## Sc2GeTe4 [R-3m, No. 166], neutral vacant Ge site
r2SCAN+rVV10 results
change in net spin moment caused by a single vacancy: 0.00 μ_B

## BaSrSiS4 [P2_1/m, No. 11]
PBEsol, at the ground state's structure results
estimated energy separation from the Ce³⁺ 5d state to the conduction band minimum: 0.79 eV

## Sr2Ni2GeN [Immm, No. 71]
r2SCAN+rVV10 results
density: 5.56 g/cc
E_hull (compound itself excluded from the hull): 3 meV per atom
cohesion energy: 4.37 eV/atom
density of states at the Fermi energy: 0.49 per eV per atom

## lorandite (TlAsS2), neutral vacant As site
r2SCAN+rVV10 results
change in net spin moment caused by a single vacancy: 1 μ_B

## SmAuSb2 [P4/nmm, No. 129]
r2SCAN+rVV10 results
bulk modulus: 80 GPa

## CuHg2BSe4 [I-4]
r2SCAN+rVV10 results
magnetic moment per atom: 0.00 Bohr magnetons per atom

## Li7MnTa8O24 [C2/m, No. 12]
HSE06 results
calculated energy band gap: 0.63 eV

## LaRuSn2 (021) [Cmcm, No. 63]
r2SCAN results
E_surf: 0.91 J/m²